{"compound": "OH-terminated amorphous HfO2 (6.7 OH nm⁻²)", "system": "reaction O-H* + MoO2Cl2 → O-MoO2Cl* + HCl at a full inhibitor layer of bis(dimethylamino)dimethylsilane (bound by SiMe2(NMe2)2 + H* → SiC4H12N* + C2H7N; 1.7 per nm²), surface cell area 1.19 nm²", "method": "rev-vdW-DF2//r2SCAN+rVV10", "remark": "not checked against measurements; a structure isn't fully relaxed; from a constrained structure, not a true saddle; one patch of a glass that a learned potential made", "transition-state energy relative to the separated reactants [eV]": -0.62, "ETS − EIS, with the adsorbed state as initial state (IS) [eV]": 0.74, "ΔE‡ shift of the TS level by the inhibitor (inhibited − uninhibited, best site on each) [eV]": 0.18}
{"compound": "(110)-oriented W with a (2×1) superstructure of O in threefold hollows (one O per two surface W atoms)", "system": "reaction Hf(NMe2)4 → Hf(NMe2)3* + NMe2* (Hf(NMe2)4 = tetrakis(dimethylamido)hafnium) at a full inhibitor layer of aniline (bound by aniline → C6H6N* + ½ H2; 3.5 per nm²), surface cell area 1.70 nm²", "method": "rev-vdW-DF2//r2SCAN+rVV10", "remark": "not checked against measurements; from a constrained structure, not a true saddle; the inhibitors move aside, over an unknown barrier", "transition-state energy relative to the separated reactants [eV]": 1.97, "ETS − EIS, with the adsorbed state as initial state (IS) [eV]": 2.50}
{"compound": "bare Ru(0001) slab", "system": "reaction [C6H6N]* + Hf(MeCp)2Me2 → Me* + [C6H6N]Hf(MeCp)2Me* (Hf(MeCp)2Me2 = dimethylbis(methylcyclopentadienyl)hafnium) at a full inhibitor layer of aniline (bound by aniline → C6H6N* + ½ H2; 1.9 per nm²), surface cell area 1.57 nm²", "method": "optB88-vdW//r2SCAN+rVV10", "remark": "not checked against measurements; an unconfirmed saddle", "transition-state energy relative to the separated reactants [eV]": -0.58, "ETS − EIS, with the adsorbed state as initial state (IS) [eV]": 0.53}
{"compound": "OH-terminated amorphous SiO2 (4.1 OH nm⁻²)", "system": "reaction [C4H12NSi]* + RuCpEt(CO)2 → [C4H12NSi]Ru(C5H5)Et(CO)* + CO (RuCpEt(CO)2 = dicarbonyl(cyclopentadienyl)(ethyl)ruthenium) at a full inhibitor layer of bis(dimethylamino)dimethylsilane (bound by SiMe2(NMe2)2 + H* → SiC4H12N* + C2H7N; 2.1 per nm²), less one molecule per cell,, surface cell area 1.45 nm²", "method": "ωB97M-V//r2SCAN+rVV10", "remark": "not checked against measurements; an unconfirmed saddle; one patch of a glass that a learned potential made; the reference layer relaxed to a lower form; the slab has a lower form", "transition-state energy relative to the separated reactants [eV]": 1.48, "ETS − EIS, with the adsorbed state as initial state (IS) [eV]": 2.32}
{"compound": "bare Cu(111) slab", "system": "reaction Co(CO)3(NO) → Co(CO)2(NO)* + CO* at a full inhibitor layer of aniline (bound by aniline → C6H6N* + ½ H2; 5.4 per nm²), less one molecule per cell,, surface cell area 1.48 nm²", "method": "rev-vdW-DF2//r2SCAN+rVV10", "remark": "not checked against measurements; the top may be a constrained point on the way into the layer", "transition-state energy relative to the separated reactants [eV]": 1.55, "ETS − EIS, with the adsorbed state as initial state (IS) [eV]": 1.80, "ΔE‡ shift of the TS level by the inhibitor (inhibited − uninhibited, best site on each) [eV]": 1.97}
{"compound": "(0001) facet of wurtzite-type ZnO bearing 5.6 bridging hydroxyl (OH) groups per square nanometer", "system": "reaction MoCl5 → MoCl4* + Cl* at a full inhibitor layer of (dimethylamino)trimethylsilane (bound by SiMe3(NMe2) + H* → SiC3H9* + C2H7N; 2.8 per nm²), surface cell area 1.44 nm²", "method": "r2SCAN+rVV10", "remark": "not checked against measurements; the polar slab has an unscreened field; the top may be a constrained point on the way into the layer", "transition-state energy relative to the separated reactants [eV]": 0.04, "ΔE‡ shift of the TS level by the inhibitor (inhibited − uninhibited, best site on each) [eV]": 4.32}
{"compound": "amorphous MoO3 with 4.1 OH/nm² (native-oxide model for Mo) after O-H* + MoOF4 → O-MoOF3* + HF", "system": "reaction MoOF3* + H2 → MoHF3(OH)*, surface cell area 1.46 nm²", "method": "ωB97M-V//r2SCAN+rVV10", "remark": "not checked against measurements; from a constrained structure, not a true saddle; one patch of a glass that a learned potential made; the precursor's own reaction is doubtful", "transition-state energy relative to the separated reactants [eV]": 2.31}
{"compound": "TiN(100) (clean surface)", "system": "reaction Ru(EtCp)(NC4H4) → C11H12NRu* + H* (by C-H scission, on the surface's metal atoms; Ru(EtCp)(NC4H4) = (ethylcyclopentadienyl)(pyrrolyl)ruthenium), surface cell area 1.16 nm²", "method": "r2SCAN+rVV10", "remark": "this method missed its lab check on barriers; a structure isn't fully relaxed", "transition-state energy relative to the separated reactants [eV]": -0.53, "highest energy barrier from a minimum lying on the path itself [eV]": 2.11}
{"compound": "a-Al2O3/O-Ru(EtCp)* with 7.2 OH nm⁻², formed via O-H* + Ru(EtCp)(dmpd) → O-Ru(EtCp)* + Hdmpd", "system": "reaction Ru(EtCp)* + H2 → RuH* + EtCpH, surface cell area 1.11 nm²", "method": "rev-vdW-DF2//r2SCAN+rVV10", "remark": "not checked against measurements; from a constrained structure, not a true saddle; one patch of a glass that a learned potential made; the reference surface relaxed to a lower form; the slab has a lower form", "transition-state energy relative to the separated reactants [eV]": 0.68}
{"compound": "bare Mo(110) slab", "system": "reaction MoO2Cl2 → MoO2Cl* + Cl* at a full inhibitor layer of butyltrihydroxysilane (bound by Si(nBu)(OH)3 → SiC4H11O3* + ½ H2; 5.2 per nm²), surface cell area 1.54 nm²", "method": "rev-vdW-DF2//r2SCAN+rVV10", "remark": "not checked against measurements; the inhibitors move aside, over an unknown barrier; the reference layer relaxed to a lower form; the top may be a constrained point on the way into the layer", "transition-state energy relative to the separated reactants [eV]": 1.69}
{"compound": "NH2/NH-terminated amorphous Si3N4 (4.3 NH2/nm², 4.3 NH/nm²)", "system": "reaction N-H* + MoCp2H2 → N-MoH(C5H5)2* + H2 (MoCp2H2 = bis(cyclopentadienyl)dihydridomolybdenum) at a full inhibitor layer of acetic acid (bound by AcOH + NH2* → C2H3O2* + NH3; 4.3 per nm²), surface cell area 1.16 nm²", "method": "HSE06-D3(BJ)//r2SCAN+rVV10", "remark": "not checked against measurements; a spectator ligand has slipped on or left its metal; an unconfirmed saddle; its edge-sharing tetrahedra may be unusually reactive; one patch of a glass that a learned potential made; the slab has a lower form", "transition-state energy relative to the separated reactants [eV]": 2.52, "ETS − EIS, with the adsorbed state as initial state (IS) [eV]": 3.43, "ΔE‡ shift of the TS level by the inhibitor (inhibited − uninhibited, best site on each) [eV]": 0.70}